1. cinnabar-type HgSe (P3221), temperature: 600, carriers: electrons, doping: 19: DFT (r2SCAN) AMSET peak σS² along the most favourable axis divided by σS² along the least favourable axis at equal n-type doping and 600 K 1.3, peak dimensionless figure of merit for electron carriers at 600 K with an assumed phonon thermal conductivity κph 0.31, deformation potential constant E1 for electrons 1.7 eV, electronic dielectric constant supplied to AMSET 10.1
2. Ga4GeSb2Se (I-42m), temperature: 600, carriers: electrons, doping: 19: DFT (r2SCAN) AMSET peak σS² along the most favourable axis divided by σS² along the least favourable axis at equal n-type doping and 600 K 1.1, deformation potential constant E1 for electrons 5.3 eV, electronic dielectric constant supplied to AMSET 14.8, total (electronic + ionic) dielectric constant passed to AMSET 17.7, effective PO phonon energy ħω_PO 24 meV
3. Cu2HgSiSe2S2 (C2), temperature: 600, carriers: electrons, doping: 19: DFT (r2SCAN) AMSET peak σS² along the most favourable axis divided by σS² along the least favourable axis at equal n-type doping and 600 K 1.8, peak dimensionless figure of merit for electron carriers at 600 K with an assumed phonon thermal conductivity κph 0.20, deformation potential constant E1 for electrons 5.4 eV, electronic dielectric constant supplied to AMSET 9.6, total (electronic + ionic) dielectric constant passed to AMSET 14.6
4. SrLa2Se4 (I-42d), temperature: 600, carriers: electrons, doping: 19: DFT (r2SCAN) AMSET peak σS² along the most favourable axis divided by σS² along the least favourable axis at equal n-type doping and 600 K 1.4, peak dimensionless figure of merit for electron carriers at 600 K with an assumed phonon thermal conductivity κph 0.31, deformation potential constant E1 for electrons 1.8 eV, electronic dielectric constant supplied to AMSET 7.4
5. chalcostibite CuSbS2, temperature: 600, carriers: electrons, doping: 19: DFT (r2SCAN) AMSET peak σS² along the most favourable axis divided by σS² along the least favourable axis at equal n-type doping and 600 K 8.3, peak dimensionless figure of merit for electron carriers at 600 K with an assumed phonon thermal conductivity κph 1.18, deformation potential constant E1 for electrons 3.4 eV, electronic dielectric constant supplied to AMSET 12.3
6. CaAg2GeS4 (P-42m), temperature: 600, carriers: electrons, doping: 19: DFT (r2SCAN) AMSET peak σS² along the most favourable axis divided by σS² along the least favourable axis at equal n-type doping and 600 K 1.0, peak dimensionless figure of merit for electron carriers at 600 K with an assumed phonon thermal conductivity κph 0.31, deformation potential constant E1 for electrons 3.0 eV, electronic dielectric constant supplied to AMSET 5.7, total (electronic + ionic) dielectric constant passed to AMSET 8.5, effective PO phonon energy ħω_PO 35 meV